Simulation summary

zirconium thallium carbide MAX phase, hole transport | r2SCAN + SOC (remark: The undoped crystal's own electrons and holes change the coefficient by 10 μV/K or more up to 10²¹ per cm³ at 300 K, up to 10²¹ at 600 K and up to 10²¹ at 900 K, and the second set's often at heavier doping and lower temperature too. Those values hang on the overlap, and on giving electrons and holes the same relaxation time. r2SCAN can close a real gap. HSE06 gives these bands no gap) | 900 K Seebeck coefficient when doped to 1e+18 carriers per cubic centimeter: 20 μV K⁻¹ | 900 K Seebeck coefficient when doped to 1e+19 carriers per cubic centimeter: 20 μV K⁻¹ | 900 K Seebeck coefficient when doped to 1e+20 carriers per cubic centimeter: 20 μV K⁻¹ | 900 K Seebeck coefficient when doped to 1e+21 carriers per cubic centimeter: 19 μV K⁻¹
cubic perovskite RbPbCl3 (space group Pm-3m), holes | HSE06 + SOC | 900 K Seebeck coefficient when doped to 1e+18 carriers per cubic centimeter: 416 μV K⁻¹ | 900 K Seebeck coefficient when doped to 1e+19 carriers per cubic centimeter: 227 μV K⁻¹ | 900 K Seebeck coefficient when doped to 1e+20 carriers per cubic centimeter: 88 μV K⁻¹
lithium nitrate (space group R3̄c), free carriers (electrons) | r2SCAN + SOC | 900 K Seebeck coefficient when doped to 1e+18 carriers per cubic centimeter: -832 μV K⁻¹ | 900 K Seebeck coefficient when doped to 1e+19 carriers per cubic centimeter: -634 μV K⁻¹ | 900 K Seebeck coefficient when doped to 1e+20 carriers per cubic centimeter: -435 μV K⁻¹ | 900 K Seebeck coefficient when doped to 1e+21 carriers per cubic centimeter: -239 μV K⁻¹
huntite-type dysprosium aluminum borate, free carriers (electrons) | r2SCAN + SOC | 900 K Seebeck coefficient when doped to 1e+18 carriers per cubic centimeter: -782 μV K⁻¹ | 900 K Seebeck coefficient when doped to 1e+19 carriers per cubic centimeter: -583 μV K⁻¹ | 900 K Seebeck coefficient when doped to 1e+20 carriers per cubic centimeter: -384 μV K⁻¹ | 900 K Seebeck coefficient when doped to 1e+21 carriers per cubic centimeter: -182 μV K⁻¹
Cs₃SiF₇ (space group P4/mbm), hole transport | r2SCAN + SOC | 900 K Seebeck coefficient when doped to 1e+18 carriers per cubic centimeter: 855 μV K⁻¹ | 900 K Seebeck coefficient when doped to 1e+19 carriers per cubic centimeter: 657 μV K⁻¹ | 900 K Seebeck coefficient when doped to 1e+20 carriers per cubic centimeter: 458 μV K⁻¹ | 900 K Seebeck coefficient when doped to 1e+21 carriers per cubic centimeter: 258 μV K⁻¹
ZnV2O6 (space group Pbcn), electrons | HSE06 + SOC | 900 K Seebeck coefficient when doped to 1e+18 carriers per cubic centimeter: -834 μV K⁻¹ | 900 K Seebeck coefficient when doped to 1e+19 carriers per cubic centimeter: -636 μV K⁻¹ | 900 K Seebeck coefficient when doped to 1e+20 carriers per cubic centimeter: -438 μV K⁻¹ | 900 K Seebeck coefficient when doped to 1e+21 carriers per cubic centimeter: -244 μV K⁻¹
Te₂Se (space group R3m), hole transport | r2SCAN + SOC (remark: The undoped crystal's own electrons and holes change the coefficient by 10 μV/K or more up to 10¹⁹ per cm³ at 600 K and up to 10²⁰ at 900 K, and the second set's often at heavier doping and lower temperature too. Those values, of which some even have their sign reversed, hang on the gap, and on giving electrons and holes the same relaxation time. r2SCAN usually makes a gap too narrow. HSE06 gives these bands a gap of 0.41 eV) | 900 K Seebeck coefficient when doped to 1e+18 carriers per cubic centimeter: -10 μV K⁻¹ | 900 K Seebeck coefficient when doped to 1e+19 carriers per cubic centimeter: 88 μV K⁻¹ | 900 K Seebeck coefficient when doped to 1e+20 carriers per cubic centimeter: 339 μV K⁻¹ | 900 K Seebeck coefficient when doped to 1e+21 carriers per cubic centimeter: 184 μV K⁻¹
periclase (magnesium oxide), free carriers (electrons) | HSE06 + SOC | 900 K Seebeck coefficient when doped to 1e+18 carriers per cubic centimeter: -505 μV K⁻¹ | 900 K Seebeck coefficient when doped to 1e+19 carriers per cubic centimeter: -309 μV K⁻¹ | 900 K Seebeck coefficient when doped to 1e+20 carriers per cubic centimeter: -133 μV K⁻¹